Simulation summary

With HSE, we obtain for Pt10AlGaAs2 (space group #139) a C33 of 306.2 GPa, a C44 of 85.49 GPa, a ν (Hill average) of 0.345, a longitudinal sound velocity vl (polycrystalline) of 4.435 km s⁻¹, a transverse sound velocity vt of the polycrystalline aggregate of 2.159 km s⁻¹ and a θD^el of 289.4 K.
With GGA-PBEsol, we obtain for Hf2Cu2GeSiSb2 (space group P-4m2) a C33 of 127.9 GPa, a C44 of 53.83 GPa, a ν (Hill average) of 0.306, a longitudinal sound velocity vl (polycrystalline) of 4.360 km s⁻¹, a transverse sound velocity vt of the polycrystalline aggregate of 2.303 km s⁻¹ and a θD^el of 293.9 K.
With r²SCAN, we obtain for Ba2AlAgO4 (space group #123) a C33 of 162.8 GPa, a C44 of 28.15 GPa, a ν (Hill average) of 0.314, a longitudinal sound velocity vl (polycrystalline) of 5.055 km s⁻¹, a transverse sound velocity vt of the polycrystalline aggregate of 2.633 km s⁻¹ and a θD^el of 350.7 K.
With r²SCAN, we obtain for La6Co2Ni (space group #162) a C33 of 28.68 GPa, a C44 of 3.79 GPa, a ν (Hill average) of 0.346, a longitudinal sound velocity vl (polycrystalline) of 2.280 km s⁻¹, a transverse sound velocity vt of the polycrystalline aggregate of 1.106 km s⁻¹ and a θD^el of 116.8 K.
Calculations on Na2PdBr6 (space group #148) with LDA yield a C33 of 36.34 GPa, a C44 of 15.28 GPa and a ν (Hill average) of 0.345.
Calculations on MgZn3C4N8 (space group R-3m) with GGA-PBEsol yield a C33 of 404.0 GPa, a C44 of 8.31 GPa and a ν (Hill average) of 0.380.
With GGA-PBEsol, we obtain for Sc5HfLi4 (space group #123) (lattice fixed to that of Sc5HfCu4) a C33 of 94.23 GPa, a C44 of 47.36 GPa, a ν (Hill average) of 0.321, a longitudinal sound velocity vl (polycrystalline) of 5.338 km s⁻¹, a transverse sound velocity vt of the polycrystalline aggregate of 2.744 km s⁻¹ and a θD^el of 351.4 K.
With GGA-PBEsol, we obtain for Rb2Pb2PAs (space group #156) a C33 of 32.86 GPa, a C44 of 13.53 GPa, a ν (Hill average) of 0.257, a longitudinal sound velocity vl (polycrystalline) of 2.705 km s⁻¹, a transverse sound velocity vt of the polycrystalline aggregate of 1.547 km s⁻¹ and a θD^el of 158.7 K.
Calculations on V2GaB (space group #194) with HSE yield a C33 of 302.7 GPa, a C44 of 143.4 GPa, a ν (Hill average) of 0.235, a longitudinal sound velocity vl (polycrystalline) of 7.280 km s⁻¹, a transverse sound velocity vt of the polycrystalline aggregate of 4.284 km s⁻¹ and a θD^el of 614.7 K.
Calculations on Hf6Ga2C (space group #123) with r²SCAN yield a C33 of 197.7 GPa, a C44 of 75.45 GPa, a ν (Hill average) of 0.274, a longitudinal sound velocity vl (polycrystalline) of 4.362 km s⁻¹, a transverse sound velocity vt of the polycrystalline aggregate of 2.433 km s⁻¹ and a θD^el of 305.0 K.
With r²SCAN, we obtain for Y5NiS4 (space group #87) a C33 of 184.2 GPa, a C44 of 40.61 GPa, a ν (Hill average) of 0.260, a longitudinal sound velocity vl (polycrystalline) of 5.564 km s⁻¹, a transverse sound velocity vt of the polycrystalline aggregate of 3.169 km s⁻¹ and a θD^el of 377.3 K.
With r²SCAN, we obtain for Hf5MoNi4 (space group #123) (lattice fixed to that of Hf5MoRu4) a C33 of 183.7 GPa, a C44 of 39.62 GPa, a ν (Hill average) of 0.352, a longitudinal sound velocity vl (polycrystalline) of 3.946 km s⁻¹, a transverse sound velocity vt of the polycrystalline aggregate of 1.887 km s⁻¹ and a θD^el of 245.1 K.
Calculations on Ti4AlN4 (space group #87) with GGA-PBEsol yield a C33 of 541.9 GPa, a C44 of 131.5 GPa, a ν (Hill average) of 0.258, a longitudinal sound velocity vl (polycrystalline) of 9.129 km s⁻¹, a transverse sound velocity vt of the polycrystalline aggregate of 5.211 km s⁻¹ and a θD^el of 797.4 K.
Calculations on KCuH3 (space group P63/mmc) with HSE (remark: doubtful: the run may have ended in a false, metastable or unconverged electronic or spin state) yield a C33 of 152.5 GPa and a C44 of 9.18 GPa.
With GGA-PBEsol, we obtain for CuGePS (space group #160) a C33 of 178.2 GPa, a C44 of 39.94 GPa, a ν (Hill average) of 0.299, a longitudinal sound velocity vl (polycrystalline) of 5.648 km s⁻¹, a transverse sound velocity vt of the polycrystalline aggregate of 3.024 km s⁻¹ and a θD^el of 380.6 K.
With GGA-PBEsol, we obtain for LiAgAl2Se4 (space group I-4) (on the lattice of LiAgGa2Se4) a C33 of 60.37 GPa, a C44 of 25.05 GPa, a ν (Hill average) of 0.330, a longitudinal sound velocity vl (polycrystalline) of 4.090 km s⁻¹, a transverse sound velocity vt of the polycrystalline aggregate of 2.061 km s⁻¹ and a θD^el of 239.8 K.
Calculations on BaPbO2 (space group P4/mmm) (on the lattice of BaCaO2) with HSE yield a C33 of 218.8 GPa, a C44 of 34.84 GPa, a ν (Hill average) of 0.330, a longitudinal sound velocity vl (polycrystalline) of 4.548 km s⁻¹, a transverse sound velocity vt of the polycrystalline aggregate of 2.292 km s⁻¹ and a θD^el of 292.2 K.
Calculations on ZrGe2O6 (space group P-31m) with GGA-PBEsol yield a C33 of 307.6 GPa, a C44 of 144.3 GPa, a ν (Hill average) of 0.277, a longitudinal sound velocity vl (polycrystalline) of 8.076 km s⁻¹, a transverse sound velocity vt of the polycrystalline aggregate of 4.487 km s⁻¹ and a θD^el of 679.8 K.
Calculations on Ca2OF2 (space group #164) with GGA-PBEsol yield a C33 of 109.6 GPa, a C44 of 60.52 GPa, a ν (Hill average) of 0.299, a longitudinal sound velocity vl (polycrystalline) of 6.694 km s⁻¹, a transverse sound velocity vt of the polycrystalline aggregate of 3.587 km s⁻¹ and a θD^el of 501.0 K.
With r²SCAN, we obtain for MoIr3Al2 (space group P4/mmm) a C33 of 426.2 GPa, a C44 of 185.4 GPa, a ν (Hill average) of 0.255, a longitudinal sound velocity vl (polycrystalline) of 5.864 km s⁻¹, a transverse sound velocity vt of the polycrystalline aggregate of 3.361 km s⁻¹ and a θD^el of 462.5 K.
Calculations on Sc4RuFe (space group #97) (P = 4 GPa) with r²SCAN yield a C33 of 191.0 GPa, a C44 of 14.31 GPa, a ν (Hill average) of 0.375, a longitudinal sound velocity vl (polycrystalline) of 5.448 km s⁻¹, a transverse sound velocity vt of the polycrystalline aggregate of 2.436 km s⁻¹ and a θD^el of 309.8 K.
With GGA-PBEsol, we obtain for Ti2MnIr2CoAl2 (space group P-4m2) a C33 of 349.3 GPa, a C44 of 130.4 GPa, a largest single-site spin moment (m_max) of 0.310 Bohr magnetons, a ν (Hill average) of 0.276, a longitudinal sound velocity vl (polycrystalline) of 6.075 km s⁻¹ and a transverse sound velocity vt of the polycrystalline aggregate of 3.381 km s⁻¹.
Calculations on RbKBa2P2 (space group P-4m2) with HSE yield a C33 of 48.76 GPa, a C44 of 8.30 GPa, a ν (Hill average) of 0.302, a longitudinal sound velocity vl (polycrystalline) of 3.472 km s⁻¹, a transverse sound velocity vt of the polycrystalline aggregate of 1.850 km s⁻¹ and a θD^el of 182.8 K.
With GGA-PBEsol, we obtain for Li2PbF6 (space group P-31m) a C33 of 100.6 GPa, a C44 of 45.31 GPa, a ν (Hill average) of 0.262, a longitudinal sound velocity vl (polycrystalline) of 4.362 km s⁻¹, a transverse sound velocity vt of the polycrystalline aggregate of 2.479 km s⁻¹ and a θD^el of 364.8 K.
Calculations on CsScZnF6 (space group #149) with optB88-vdW yield a C33 of 44.44 GPa, a C44 of 18.76 GPa, a ν (Hill average) of 0.354, a longitudinal sound velocity vl (polycrystalline) of 4.198 km s⁻¹, a transverse sound velocity vt of the polycrystalline aggregate of 1.996 km s⁻¹ and a θD^el of 254.9 K.
Calculations on Sc4PtNi2Sn (space group #166) with GGA-PBEsol yield a C33 of 177.3 GPa, a C44 of 30.99 GPa, a ν (Hill average) of 0.371, a longitudinal sound velocity vl (polycrystalline) of 4.657 km s⁻¹, a transverse sound velocity vt of the polycrystalline aggregate of 2.110 km s⁻¹ and a θD^el of 273.1 K.
Calculations on CdWN2 (space group #194) with r²SCAN yield a C33 of 304.4 GPa, a C44 of 40.05 GPa, a ν (Hill average) of 0.324, a longitudinal sound velocity vl (polycrystalline) of 5.322 km s⁻¹, a transverse sound velocity vt of the polycrystalline aggregate of 2.717 km s⁻¹ and a θD^el of 403.7 K.
Calculations on GeSi8C (space group R3m) (on the lattice of SnSi8C) with r²SCAN yield a C33 of 202.9 GPa, a C44 of 60.67 GPa, a ν (Hill average) of 0.194, a longitudinal sound velocity vl (polycrystalline) of 7.831 km s⁻¹, a transverse sound velocity vt of the polycrystalline aggregate of 4.825 km s⁻¹ and a θD^el of 589.6 K.
Calculations on ZrSe2 (space group R-3m) with r2SCAN+D3(BJ) yield a C33 of 34.70 GPa, a C44 of 3.95 GPa and a ν (Hill average) of 0.282.
Calculations on Na2SiMoN4 (space group #82) with GGA-PBEsol yield a C33 of 109.8 GPa, a C44 of 57.05 GPa, a ν (Hill average) of 0.259, a longitudinal sound velocity vl (polycrystalline) of 6.375 km s⁻¹, a transverse sound velocity vt of the polycrystalline aggregate of 3.639 km s⁻¹ and a θD^el of 505.4 K.
With r²SCAN, we obtain for Mg4IrNiIn2 (space group #187) (lattice fixed to that of Mg4IrPtIn2) a C33 of 115.1 GPa, a C44 of 22.51 GPa, a ν (Hill average) of 0.329, a longitudinal sound velocity vl (polycrystalline) of 4.214 km s⁻¹, a transverse sound velocity vt of the polycrystalline aggregate of 2.128 km s⁻¹ and a θD^el of 264.2 K.
Calculations on Sc3Ir2Ag3 (space group #189) with HSE yield a C33 of 186.5 GPa, a C44 of 46.39 GPa, a ν (Hill average) of 0.315, a longitudinal sound velocity vl (polycrystalline) of 4.253 km s⁻¹, a transverse sound velocity vt of the polycrystalline aggregate of 2.212 km s⁻¹ and a θD^el of 278.5 K.